Calculated properties

When AuRu₂Sc₃ [Cmmm, No. 65] is calculated with DFT-HSE06, the theoretical band gap is 0.00 eV.
We ran DFT-r2SCAN on PdFe₄Ti [F4̄3m, No. 216] (on the lattice of ZrFe4Pd) (remark: doubtful) and found that its density of electronic states g(E) within roughly 0.2 eV on either side of the Fermi level is 0.805 states/eV per atom, its spin polarization near the Fermi level is -70.84 % and its maximum local spin moment is 2.803 Bohr magnetons.
When Hf3Ti2In [Cmmm] (at 6 GPa) is calculated with DFT-HSE06 (remark: without LO-TO splitting), the highest optical phonon frequency at Γ is 265 1/cm.
When ZrAuZn [I4mm] is calculated with SevenNet-0 (machine-learned potential) (remark: doubtful: it relaxed to a cell whose proportions differ from the given one's by over 8%), the elastic constant C11 is 121.9 GPa, the elastic constant C12 is 128.2 GPa, the elastic constant C13 is 117.6 GPa, the elastic constant C33 is 147.7 GPa and the elastic constant C44 is 22.12 GPa.